crystal & space group & system & method & ΔE$_{sub}$ [eV] \\
\hline
BiSb$_5$Se$_3$Te$_6$ & P1, triclinic & Zn at the Sb position (Zn$_\text{Sb}$) (site 5 of 5), 1 in 10 & DFT (LDA) & 0.3 \\